Calculated properties

ZnGeN2 (space group P21/c), (010) surface, 12.7 Å film / DFT (r2SCAN) (remark: doubtful: it includes the strain energy of another functional's geometry) / surface energy: 1.5 J/m2
Ca2SbCl (space group P3m1), (11-20) surface, 9.2 Å film / PET-OMAD-S (machine-learned potential) / surface energy: 0.5 J/m2
thortveitite-type yttrium pyrosilicate (110) surface, 10.8-Å-thick slab / PET-OMat-S (machine-learned potential) / surface energy: 0.9 J/m2
AlSb (space group F-43m), (110) surface, 8.8 Å film / PBEsol+D3 (remark: doubtful: it includes the strain energy of another functional's geometry) / surface energy: 0.8 J/m2
In₄GaP₂As₃ (100) surface (space group Imm2), 4.2-Å-thick slab / PBE+D3 (remark: doubtful: it includes the strain energy of another functional's geometry) / surface energy: 0.6 J/m2
TiTaAl₄ (010) surface (space group Amm2), 5.9-Å-thick slab / SevenNet-l3i5 (machine-learned potential) / surface energy: 1.8 J/m2
vacancy-ordered double perovskite Rb₂WCl₆ (111) surface, 5.7-Å-thick slab / DFT (PBE) (remark: doubtful: it includes the strain energy of another functional's geometry) / surface energy: 0.1 J/m2
YRu₂Si₂ (100) surface (space group I4/mmm), 4.1-Å-thick slab / DFT (PBEsol) / surface energy: 2.4 J/m2